| crystal | symmetry | system | expt. | method | remark | static dielectric constant ε_0 |
|---|---|---|---|---|---|---|
| cadmium zinc tin selenide CdZnSnSe4 | I-4 | (001) plane strained biaxially by +1% | - | GGA-PBEsol | doubtful | 12.1 |
| Cu3Al3SiSe8 | P-4 | - | - | GGA-PBEsol | - | 10.1 |
| barium magnesium hydride Ba2MgH6 | Fm-3m | - | - | r2SCAN+D3(BJ) | - | 13.8 |
| LiTlZrF6 | P312 | - | - | r²SCAN | - | 9.1 |
| Rb4BeP2 | R-3m | - | - | GGA-PBEsol | doubtful | 8.6 |
| AlB4N5 | I-4m2 | (001)-plane biaxial strain: -2.25%, cell clamped out of plane | - | GGA-PBEsol | - | 8.4 |
| copper cadmium titanium sulfide Cu2CdTiS4 | I-42m | uniaxial strain ε = -0.5% along [100] | - | r²SCAN | doubtful | 13.1 |
| yttrium aluminum oxide YAlO3 | Pnma | at 3 gigapascals | YAlO3 (Pnma) at ambient pressure: static permittivity = 16 (300 K, at 10 GHz) | GGA-PBEsol | - | 16.5 |
| tantalum oxide Ta2O5 | Cmmm | - | Ta2O5 (phase not stated): static permittivity = 25 (298 K, approximate) | r²SCAN | doubtful: two programs disagree under PBEsol | 269.1 |
| Ca4Sn2Se5S | C2 | - | - | GGA-PBEsol | doubtful | 38.9 |
| lanthanum telluride LaTe2 | C2/m | - | - | r²SCAN | doubtful | 23.2 |
| ordered PtI0.5Br1.5 | P1 | (001) plane strained biaxially by -2% | - | GGA-PBEsol | doubtful | 9.7 |
| Lu2Si2O7 | C2/m | at 4 gigapascals | - | r²SCAN | - | 8.3 |
| Ba4SbCl5 | Immm | - | - | GGA-PBEsol | doubtful | 9.8 |
| Ca2Zn2SeS3 | C2 | - | - | GGA-PBEsol | - | 15.6 |
| rubidium cesium scandium telluride RbCsSc2Te4 | P-6m2 | - | - | GGA-PBEsol | doubtful | 16.1 |
| Ba2Ga2TaNbO10 | P-1 | -1.2% biaxial strain in the (001) plane | - | GGA-PBEsol | - | 31.0 |
| potassium indium sulfide KInS | P2_1/m | (001) plane strained biaxially by +1% | - | GGA-PBEsol | doubtful | 15.6 |
| Ba2Bi2O2TeS2 | C2/m | - | - | GGA-PBEsol | - | 48.0 |
| copper tantalum niobium oxide Cu4TaNb3O12 | C2 | - | - | GGA-PBEsol | doubtful | 17.1 |
| chalcopyrite ZnGeP2 | I-42d | +2.25% shear strain between [100] and [001] | unstrained ZnGeP2 (chalcopyrite, I-42d): static permittivity = 11.48 | GGA-PBEsol | doubtful | 13.9 |
| Ca3AlGa2Si2NbO14 | C2 | uniaxial strain ε = +0.5% along [100] | - | r²SCAN | - | 20.1 |
| LiBSe2 | I-42d | - | - | r2SCAN+D3(BJ)-ATM | - | 7.8 |
| TaNO | C2/m | uniaxial strain ε = -4.5% along [001] | - | r2SCAN+D3(BJ) | - | 39.3 |